First-principles data

4H-SiC, B–Cl complex (B_Si–Cl_C), 4H host, C1-symmetric defect of net charge -1
functional: r2SCAN
mean B–C distance (defect B to 3 C neighbours): 1.649 Å
total spin moment m_spin: 1 Bohr magnetons